Simulation summary

Task: estimate the r2SCAN result for scheelite HfGeO4 (under biaxial strain of +1.2% in the (001) plane) (remark: without LO-TO splitting).
Answer: highest zone-center phonon 780 cm-1

Q: What does HSE06 give for NaAg4Br5 in I4/mmm, tetragonal (under biaxial strain of +0.8% in the (001) plane)?
A: The computed smallest direct gap is 3.505 eV, the energy relative to the unstrained cell is 0.452 meV/atom and the mean in-plane stress, positive in tension is 0.358 GPa.